Calculated properties

Formula, System, Method, Remark, "Common logarithm of an upper bound to k in s⁻¹ at 300 °C, N2 bath gas at 100 Pa"
gas-phase reaction Al(CH3CH(CH2)CH3)Br2 → Al(CH3CH(CH2)CH3)Br + Br, -, a collision-limit estimate on r2SCAN-D4//PBE0-D3(BJ) with Lindemann falloff, not checked against measurements, -21.2
gas-phase reaction SiBr2(CH3)2 → SiBr2CH3 + CH3, -, a collision-limit estimate on ωB97M(2)//PBE0-D3(BJ) with Lindemann falloff, not checked against measurements, -16.6
gas-phase reaction CH3N(CH3)CH2C(CH3)O → CH3C(CH2)O + N(CH3)2, -, a collision-limit estimate on r2SCAN-D4//PBE0-D3(BJ) with Lindemann falloff, not checked against measurements, -3.5
gas-phase reaction Zr(CH3)2Cp2 → Zr(CH3)Cp2 + CH3, -, a collision-limit estimate on ωB97M(2)//PBE0-D3(BJ) with Lindemann falloff, not checked against measurements, -5.3
gas-phase reaction MoO2 → MoO + O, -, a collision-limit estimate on CCSD(T)//PBE0-D3(BJ) with Lindemann falloff, not checked against measurements; a large T1 diagnostic, -46.8
the gas-phase reaction SiH3CH2CHCH2 → SiH3CHCHCH2 + H, -, a collision-limit estimate on ωB97M-V//PBE0-D3(BJ) with Lindemann falloff, not checked against measurements, -15.9
gas-phase reaction Al(CH3CH(CH3)O)Cl2 → Al(CH3CH(CH3)O)Cl + Cl, -, a collision-limit estimate on ωB97M(2)//PBE0-D3(BJ) with Lindemann falloff, not checked against measurements, -27.2
gas-phase reaction Al(C2H5)2(EtCp) → Al(cyclo[C(CH2)CHCHCHCH])(C2H5)2 + CH3, -, a collision-limit estimate on ωB97M(2)//PBE0-D3(BJ) with Lindemann falloff, not checked against measurements, -10.5
gas-phase reaction Ti(CH3)2Cp2 → Ti(CH3)2Cp + Cp, -, a collision-limit estimate on ωB97M(2)//PBE0-D3(BJ) with Lindemann falloff, not checked against measurements, -9.2
gas-phase reaction Nb(CH3O)5 → Nb(CH3O)4 + CH3O, -, a collision-limit estimate on ωB97M-V//PBE0-D3(BJ) with Lindemann falloff, not checked against measurements, -14.0
the gas-phase reaction Ru(cod)(CO)3 → Ru(CO)3 + cod, "cod: 1,5-cyclooctadiene", a collision-limit estimate on CCSD(T)//PBE0-D3(BJ) with Lindemann falloff, not checked against measurements, -2.8
gas-phase reaction SiH3N(C(CH3)(NCH(CH3)2))(CH(CH3)2) → SiH3N(C(CH3)(NCHCH3))(CH(CH3)2) + CH3, -, a collision-limit estimate on CCSD(T)//PBE0-D3(BJ) with Lindemann falloff, not checked against measurements, -9.8